Computed values

At the SevenNet-l3i5 (machine-learned potential) level, NbTiN₂ [P6̄, hexagonal] shows a second-order elastic constant C44 of 111.1 GPa.

According to PBE+D3(BJ), a sheet of gallium telluride (uniaxial strain of +2% in the sheet plane, transverse to the shortest primitive vector) has an ionisation energy of 5.28 eV.

According to PBEsol, ScMg₂TaO₆ [Pmm2, orthorhombic] (remark: doubtful) has a hole effective mass (harmonic mean over directions) of 3.760 m₀.

According to PBEsol, CuPt-ordered GaP₀.₅As₀.₅ [R3m, rhombohedral] has an E_f of -0.34 eV atom⁻¹.

At the WC level, Sn₂GeSiO₈ [Cmmm, orthorhombic] (-0.5% equibiaxial strain in (010)) shows a theoretical bandgap energy of 1.53 eV.

At the PBE level, Zr₃Ge₃N₈ [R3, rhombohedral] shows a theoretical bandgap energy of 1.20 eV.

At the PBE level, yttrium tantalate [P4̄m2, tetragonal] (remark: doubtful) shows a CBM effective mass of 0.70 m₀.

According to CHGNet 0.3.0 (machine-learned potential), PtPdNi2Si4 [Pm] (-2% biaxial strain in the (100) plane) has an elastic strain energy of 4.448 meV per atom and an avg. in-plane stress (+ = tension) of -2.534 GPa.